Calculated properties

| compound | space group | method | r²SCAN single-axis weight of the spin polarisation at the bottom of the conduction band [%] | overall uniaxial spin fraction at the conduction band minimum in r²SCAN [%] | valence-band-edge valley splitting calculated with r²SCAN [meV] |
|---|---|---|---|---|---|
| Al1 Cu2 In1 Te4 | I-4 | r2SCAN with spin-orbit coupling | 50 | 50 | 0.000 |